Compound  Space group  Case  Functional  Result
Co4NiAg3  Pmm2  iron substitutional on nickel (Fe_Ni), 1 in 4  GGA-PBEsol  substitutional energy -0.1 eV
CuBiS2  R-3m  (10-10) surface, 10.8 Å film  LDA  E_vac − E_F 5.4 eV